First-principles data

- 2H-AgAlO₂, Ge_Ag defect, 1 in 8: r²SCAN lattice constant a 2.869 Å, c-axis length 12.30 Å, mean dopant-site bond length (CN = 2) 2.128 Å, ΔV_atom/V_atom -0.412 %
- TiTaC in R3m, rhombohedral, v_C⁰ defect (site 1 of 2), 24-atom cell, from the pure elements: LDA (remark: doubtful: it includes the strain energy of another functional's geometry) energy of formation 2.95 eV
- SrCuInSe₃ in P2₁/m, monoclinic: r²SCAN+D3(BJ)-ATM atomic volume 24.2 Å^3/atom
- Cu3Au-type MnPd₃, Pd_Mn⁰ defect, 32-atom cell: HSE06 mean density of states in a window of roughly ±0.4 eV centred on EF 0.417 states/eV per atom, largest local spin magnetic moment μ_spin 4.500 μ_B
- Cs₂CuMnI₃Cl₃ in Fmm2, orthorhombic: r²SCAN (remark: doubtful: the cell and its end members may not have kept one structure) energy of mixing ΔE_mix (reference states: Cs₂CuMnCl₆ and Cs₂CuMnI₆, both in space group I4/mmm) 13.05 meV/atom
- ordered LiMg₀.₅Cd₀.₅As in P4̄m2, tetragonal: r²SCAN C44 38.69 GPa, νH 0.210, longitudinal sound velocity vl (polycrystalline) 4.947 km/s, transverse acoustic velocity vT in polycrystalline form 2.996 km/s, elastic-constant Debye temperature TD 362.6 K
- thortveitite-type Sc2Ge2O7 in C2/m, In substituting for Ge, 1 in 6: r²SCAN+D3(BJ)-ATM substitution energy E_sub 3.68 eV
- rock-salt AgF, (001) face, 7.3 Å film: PBEsol E_surf 0.30 J/m2
- BaSrCdAs₂ in Cmc2₁, orthorhombic, (110) face, 8.7 Å film: MS-PBEl computed E_gap 0.99 eV
- omega-Ti, (101̄1) face, 11.4 Å film: LDA (remark: doubtful: it includes the strain energy of another functional's geometry) E_surf 2.33 J/m2 [observed: Ti (P63/mmc): mean surface energy = 1.7 J/m²]
- ZnCdMnNbO6 in P1: r²SCAN bulk modulus 149 GPa
- γ2-Mn5Al8 in R3m, Ir substituting for Mn (next to 3 Al and 9 Mn), 1 in 10: PBEsol+DMFT largest long-lived d-shell local moment in the paramagnetic state 2.376 μ_B, largest instantaneous d-shell magnetic moment 2.912 μ_B
- ScHfAg4 in P4/mmm, (101) surface, 13.0 Å film: PBEsol WF 4.47 eV
- Pt₃In₇ in Im3̄m, cubic, Mn_Pt defect, 1 in 12: PBEsol substitution energy E_sub 2.33 eV
- NaHgPbSb in F4̄3m, cubic: r²SCANh computed max. energy gap near EF 0.385 eV, computed gap between the highest occupied and lowest unoccupied levels 0.385 eV
- Sc3Hf2N4 in C2/m: GAM mean density of states in a window of roughly ±0.4 eV centred on EF 0.350 states/eV per atom
- Cd25Fe2S27 in R3m, far pair: r²SCAN+rVV10 (remark: doubtful: it includes the strain energy of another functional's geometry) pair association energy (negative favors association) -0.169 eV
- CoAl₃ in P3̄m1, trigonal, (101̄0) face, 14.6 Å film: r²SCAN mean density of states in a window of roughly ±0.2 eV centred on EF 0.468 states/eV per atom, spin polarization near the Fermi level -19.27 %, largest local spin magnetic moment μ_spin 1.190 μ_B
- Li2PbGeSe4 in I-42m: PBEsol atomic volume 23.2 Å^3/atom
- RhZn₇ in Fm3̄m, cubic, v_Zn⁰ defect (next to 2 Rh and 10 Zn), 32-atom cell, Rh-rich: r²SCAN energy of formation 0.55 eV
- La₃CoAl₃Sn₂ in P6̄2m, hexagonal: MACE-MPA-0 (machine-learned potential) polycrystalline shear modulus in the Voigt-Reuss-Hill approximation 33.07 GPa, modulus of elasticity (Hill average) 83.64 GPa, C11 81.85 GPa, C12 46.85 GPa, C13 38.17 GPa, C33 128.9 GPa
- ScGeSe in P4/nmm, tetragonal, (100) face, 11.0 Å film: r²SCAN+rVV10 E_surf 1.27 J/m2
- TiNb₄Mo₅ in P4/mmm, tetragonal, (110) face, 6.8 Å film: r²SCAN average nearest-neighbor distance ⟨dNN⟩ 2.733 Å, separation of the film's two opposite outermost atomic planes 4.509 Å, minimum nearest-neighbour distance 2.673 Å
- Pd₂P in P31m, trigonal, Hᵢ⁰ defect, 27-atom cell: PBEsol largest atomic shift in the host crystal 0.415 Å
- TaMnTe₂ in P2₁/c, monoclinic, 2D sheet, 1 layer: PET-OMat-S (machine-learned potential) (remark: doubtful: it includes the strain energy of another functional's geometry) heat of formation -0.27 eV atom⁻¹
- GeO2 in C2/m, (110) surface, 11.3 Å film: PBEsol E_surf 1.76 J/m2
- VFe₂Pb₃ in Cmmm, orthorhombic: PBEsol+DMFT largest long-lived d-shell local moment in the paramagnetic state 2.211 μ_B, largest instantaneous d-shell magnetic moment 2.532 μ_B
- BaAgBiS₃ in P2₁/m, monoclinic, (010) face, 8.2 Å film: PET-OMAD-S+D3(BJ) (machine-learned potential) E_surf 0.87 J/m2
- rock-salt SrO in Fm-3m, Er substituting for Sr, 25% Er: PBEsol lattice constant a 5.046 Å, mean dopant-site bond length (CN = 6) 2.523 Å, ΔV_atom/V_atom -5.051 %
- RuSeTe in P213, (001) surface, 6.2 Å film: HISS IP 5.81 eV
- Cs2SiH6 in Fm-3m, Ga substituting for Si, 1 in 8: r²SCAN+D3(BJ) substitution energy E_sub 2.71 eV
- ordered In₀.₄Al₀.₆N in C2, monoclinic: LDA computed max. energy gap near EF 1.987 eV, computed gap between the highest occupied and lowest unoccupied levels 1.987 eV